solution-phase [Ti(NH₃)(H₂O)₆]⁴⁺ in H2O, capped trigonal prismatic, singlet
functional: B3LYP-D4/C-PCM with 12 explicit outer waters
⟨r(Ti–NH₃)⟩: 2.169 Å
⟨r(Ti–OH2)⟩: 2.036 Å
no. of H-bonds donated to outer H₂O: 13
no. of H-bonds accepted from outer H₂O: 0.00